## copper germanium sulphide (P31m, No. 157)
PET-MAD-S 1.6 (machine-learned potential) results
bulk modulus: 73 GPa

## Cl<sub>3</sub>INV (P-1, No. 2)
r2SCAN+D3(BJ) results
formation enthalpy: -0.89 eV per atom

## MgMnPt2 (Pmmm), at 4.5 GPa
HSE06 results
computed band gap E<sub>g</sub>: 0.00 eV

## GeSi<sub>2</sub> (I-4m2, No. 119), uniaxial [001] strain of +2.4%
HSE06 results
computed smallest direct gap: 1.318 eV

## S<sub>3</sub>Se<sub>5</sub> (P1, No. 1), 6 GPa
GLLB-SC results
computed smallest direct gap: 1.744 eV

## CdO<sub>8</sub>Sn<sub>2</sub>Zn<sub>3</sub> (R-3m, No. 166)
PET-OMAD-S (machine-learned potential) results
bulk modulus: 152 GPa

## ScPdAg (Fmm2)
r2SCAN+SOC results
computed band gap E<sub>g</sub>: 0.00 eV

## BaCuScSe<sub>3</sub> (Cmcm, No. 63)
PET-MAD-S 1.6 (machine-learned potential) results
formation enthalpy: -1.75 eV per atom

## HgMg<sub>2</sub>Se<sub>4</sub>Zn (R3m, No. 160)
PET-MAD-S 1.6 (machine-learned potential) results
remark: without LO-TO splitting
highest phonon wavenumber at q = 0 (without LO–TO splitting): 325 cm-1

## CdMg3SSeTe2 (Cm, no. 8)
PET-MAD-S 1.6 (machine-learned potential) results
Hill shear modulus: 16.01 GPa
Young's modulus (Voigt–Reuss–Hill average): 42.80 GPa
Hill-averaged Poisson ratio: 0.337
v<sub>L</sub> (polycrystal): 4.078 km/s
polycrystalline transverse sound velocity: 2.023 km/s
θ<sub>D</sub>^el: 219.3 K

## Ba<sub>2</sub>H<sub>5</sub>Ir (I4mm, No. 107)
MACE-MPA-0 (machine-learned potential) results
remark: without LO-TO splitting
highest phonon wavenumber at q = 0 (without LO–TO splitting): 1845 cm-1

## SrAl2S4 (I422)
rev-vdW-DF2 results
orientationally averaged effective hole mass (harmonic average): 1.347 m_0